Computed values

When the complex formed by a B dopant on a Ga site and an As dopant on a N site in wurtzite GaN (charge 0, Cs symmetry, local vibrational mode: the 4th highest of 5, in a phonon gap) is calculated with DFT-r2SCAN (remark: its lab check passed, but had no case like this), the Δω_harm (¹¹B→¹⁰B at defect B) is 4.6 cm^-1.